Simulation summary

Formula & Space group & System & Functional & C$_Q$(¹¹⁵In) [MHz] & Local spin population from Voronoi analysis [electrons] \\
\hline
bixbyite In2O3 & Ia-3 & F on O's site next to Zn on In's site, charge +1, spin 1/2, on the In site with 6 O at a mean 2.19 Å, about C1 symmetry, nucleus: In with 6 O at 2.17 to 2.22 Å, 2.22 Å from the atom with the most spin & PBEsol on HSE06 geometries & 144 & -0.001 \\